Computed values

| Compound | Functional | Result |
|---|---|---|
| B_Si at the a-Co0.50Si0.50/Si contact (sample 4, plane 1, site 3, neighbours: 3 Co, 2 Si) | HSE06 (VASP, unrelaxed, k points: 2) | segregation energy ΔE_seg vs. bulk -0.76 eV |
| phosphorus impurity occupying germanium site 3 in plane 2, surrounded by 1 Ge and 3 Si, at an amorphous Ti0.33(Si,Ge)0.67 contact on Si0.5Ge0.5 (sample 3) | r2SCAN (VASP, unrelaxed) | segregation energy ΔE_seg vs. bulk -0.63 eV; electron Schottky barrier shift ΔφBn -0.620 eV |
| O jump along Si⁰→Si²⁺→O at the SiO2/Si(001) interface (structure A, entry no. 12, r(Si–Si) = 2.33 Å, θ(Si–O–Si) = 138°) | r2SCAN (VASP, relaxed, arrangements: 3) | ΔEf referenced to the same atom in the Si crystal -0.49 eV |
| a (10-14) grain boundary in Ru with O in hole 1 | r2SCAN (our DFT code, on a learned potential's structure, coarse mesh) | GB segregation energy E_seg per defect -2.42 eV |
| gallium impurity occupying germanium site 3 in plane 3, surrounded by 2 Ge and 2 Si, at an amorphous Ti0.50(Si,Ge)0.50 contact on Si0.5Ge0.5 (sample 10) | r2SCAN (VASP, relaxed, k points: 4) | segregation energy ΔE_seg vs. bulk -0.31 eV; electron Schottky barrier shift ΔφBn 0.330 eV; extra volume due to the impurity atom -5.03 Å^3 |
| a Σ13(320) grain boundary in Mo, second form, with C in hole 1 and C in hole 2 | LDA (VASP, on a learned potential's structure) | GB segregation energy E_seg per defect -2.42 eV |
| O–Si⁴⁺–O hop of S around site 128 (∠Si–O–Si = 166° and 131°) in a-SiO2 with one VO | r2SCAN (VASP, relaxed, arrangements: 3, force limit: 0.01) | energy difference for the hop (final minus initial) -0.240 eV |
| (10-11) grain boundary in Ru with C at interstitial sites 1 and 3 | r2SCAN (VASP, on a learned potential's structure, coarse mesh) | GB segregation energy E_seg per defect -0.42 eV; grain boundary formation energy -0.43 J/m2 |
| B diffusion via Si¹⁺–Si¹⁺–O at the Si(110)/SiO2 interface (model A, entry 30, d(Si–Si) = 2.36 Å, ∠Si–O–Si = 143°) at strain ε = -1.2% | HSE06 hybrid DFT | migration energy 0.88 eV |
| SiH2 insertion step at the H3Si–SiH3 bond | MP2 (Psi4, basis: jun-cc-pV(Q+d)Z) | energy of reaction -241.48 kJ/mol |
| O* on Pd(111) | the mean of r2SCAN and BEEF-vdW | O chemisorption energy at 1/4 ML -1.40 eV; adsorption energy E_ads of the O added between 1/4 and 1/2 ML -0.63 eV; differential O chemisorption energy (1/2 → 1 ML) 0.65 eV; adsorption-induced work-function shift ΔΦ at θ = 1/4 ML 0.55 eV; perpendicular O vibrational frequency at 1/4 ML 450 cm⁻¹; energy of interchanging the first and second layers of the O-covered surface 0.00 eV atom⁻¹ |
| the insertion of Al(OH) into H3Si-SiH3 | CCSD(T) at the basis limit | barrier to insertion 141.80 kJ/mol; energy of reaction -64.97 kJ/mol; singlet-triplet energy gap ΔEST of the attacker 295.92 kJ/mol |
| As_Si defect at film site 1 of Si/a-Ni0.50Si0.50 interface sample 3 (coordination environment: 1 Ni, 3 Si) | HSE06+SOC | segregation energy ΔE_seg vs. bulk -0.9 eV; electron Schottky barrier shift ΔφBn -0.180 eV |
| Σ11(332) molybdenum grain boundary containing an interstitial sulfur impurity at site 2 | HSE06 (our DFT code, on a learned potential's structure, coarse mesh) | GB segregation energy E_seg per defect -2.75 eV |
| Σ13(510) boundary in tungsten with boron occupying interstice 1 and phosphorus replacing the host atom at the loose site | LDA (CP2K, on a learned potential's structure) | grain boundary specific resistivity 1.025 fΩ m² |
| Σ9(114) coincidence-site-lattice boundary in tungsten hosting boron in interstitial cavity no. 1 | r2SCAN (VASP, on a learned potential's structure, cutoff ev: 450, mesh ang: 32, semicore: True) | GB segregation energy E_seg per defect -4.05 eV; grain boundary formation energy -0.41 J/m2 |